Calculated properties

compound	case	method	WF [eV]
Hf2TiS5Se	antimony-for-hafnium substitution (Sb_Hf) (next to 6 S) in a sheet, 25% Sb substitution	DFT (PBEsol)	5.93